Calculated properties

Crystal, Space group, Case, Functional, Result
Ta5W, P-3m1, -, r2SCAN meta-GGA, N(E) within ~0.2 eV of EF 1.095 states/eV per atom
CoRuSb2 (cobalt ruthenium antimonide), P21/m, -, PET-OMat-S (machine-learned potential), volume 17.9 Å3/atom
RbLiSe (rubidium lithium selenide), P4/nmm, uniaxial [100] strain of +1.2%, PBE0@PBE, calculated minimum vertical band gap 4.143 eV
Sc5Sb4O, Immm, -, r2SCAN meta-GGA, formation enthalpy -1.28 eV atom⁻¹
Ti-Ga compound Ti5Ga, Cmmm, -, MACE-MPA-0 (machine-learned potential), volume 16.7 Å3/atom
TiRuNi2Ge2, P4mm, -, r2SCAN meta-GGA, formation enthalpy -0.34 eV atom⁻¹
ordered Ge0.75Si0.25, P21/m, biaxially strained by +1% in the (001) plane, GFN1-xTB (tight binding), volume 24.0 Å3/atom
Fe-Pt compound Fe3Pt8, C2/m, -, DFT (PBEsol), longitudinal acoustic velocity (polycrystalline average) 4.517 km s⁻¹; transverse sound velocity vt of the polycrystalline aggregate 2.237 km s⁻¹; θD^el 308.3 K